Computed values

ZnInAsTe (space group I2₁2₁2₁, No. 24) / r²SCAN / magnetization M 0.00 μB per atom
K₄Nb₁₅O₂₄ (space group C2/m, No. 12) / r²SCAN / magnetization M 0.00 μB per atom
MnFe8 (space group I4/mmm) / r²SCAN / magnetization M 1.88 μB per atom
Ce₅V₂O₁₂ (space group C2/m, No. 12) / r²SCAN+U / magnetization M 0.32 μB per atom
ZnSc₄N₃ (space group P6₃/mmc, No. 194) / r²SCAN / magnetization M 0.04 μB per atom
NaSbS₂ (space group C2/m, No. 12) / r²SCAN+rVV10 / magnetization M 0.00 μB per atom
InGaSeS₂ (space group Cmc2₁, No. 36) / HSE06 / magnetization M 0.00 μB per atom
Ag₂MgSiSe₄ (space group Pc, No. 7) / r²SCAN+rVV10 / magnetization M 0.00 μB per atom